First-principles data

Crystal; Symmetry; Functional; Result; measured
CrSCl; F-43m; r²SCAN+rVV10; "ρ 3.31 g/cm^3; E_coh 3.99 eV per atom"; -
moganite (SiO₂); -; DFT-r2SCAN; "ρ 2.63 g/cm^3; formation energy with respect to competing phases -388 meV atom⁻¹; E_coh 6.47 eV per atom"; "SiO2 (hexagonal): density 2650 kg/m³ (298 K); SiO2 (phase not stated): cohesive energy 6.41 eV per atom"
LaBe₂H₇; Cm, monoclinic; DFT-r2SCAN; "ρ 3.14 g/cm^3; E_coh 3.13 eV per atom"; -
PbB2O3F2; Pmn21; r²SCAN+rVV10; "ρ 6.54 g/cm^3; E_coh 5.85 eV per atom"; -
NaZnFeF₆; P-31c, trigonal; r²SCAN+U; ρ 4.07 g/cm^3; -
ErRhIn; P-62m, hexagonal; DFT-PBE; "ρ 10.11 g/cm^3; formation energy with respect to competing phases -14 meV atom⁻¹; electronic DOS g(EF) 0.64 per eV per atom"; -
PrOI; P4/nmm; r²SCAN+D4; "ρ 5.96 g/cm^3; formation energy with respect to competing phases -156 meV atom⁻¹"; -
GeH₂Br₂; P2₁, monoclinic; r²SCAN+D4; "ρ 3.47 g/cm^3; formation energy with respect to competing phases 17 meV atom⁻¹"; -
BC₅; P3m1, trigonal; DFT-PBE; "ρ 3.27 g/cm^3; formation energy with respect to competing phases 278 meV atom⁻¹; E_coh 7.34 eV per atom; electronic DOS g(EF) 0.13 per eV per atom"; BC5 (cubic, diamond-like): density 3.267 g/cm³
MgSc₂Se₄ spinel; -; DFT-r2SCAN; "ρ 4.09 g/cm^3; formation energy with respect to competing phases -6 meV atom⁻¹; E_coh 4.67 eV per atom"; -
LaNi4Si; Cmmm; DFT-r2SCAN; "ρ 7.87 g/cm^3; formation energy with respect to competing phases -15 meV atom⁻¹; E_coh 5.04 eV per atom; electronic DOS g(EF) 0.64 per eV per atom"; -
LuIr₃; Pm-3m, cubic; DFT-PBE; "ρ 19.24 g/cm^3; E_coh 7.01 eV per atom; electronic DOS g(EF) 1.22 per eV per atom"; -
Ba₂UVO₆; Fm-3m, cubic; DFT-r2SCAN; "ρ 7.50 g/cm^3; formation energy with respect to competing phases -51 meV atom⁻¹; E_coh 6.41 eV per atom"; -
RbCuO; I4/mmm; DFT-PBE; "ρ 4.00 g/cm^3; formation energy with respect to competing phases -54 meV atom⁻¹; E_coh 3.42 eV per atom"; -
Hf₂TiO₆; C2/c, monoclinic; DFT-PBE; "ρ 8.31 g/cm^3; formation energy with respect to competing phases 63 meV atom⁻¹; E_coh 7.36 eV per atom"; -
Ba₂SbCl; Pnma, orthorhombic; r²SCAN+rVV10; "ρ 4.58 g/cm^3; formation energy with respect to competing phases 24 meV atom⁻¹; E_coh 4.12 eV per atom"; -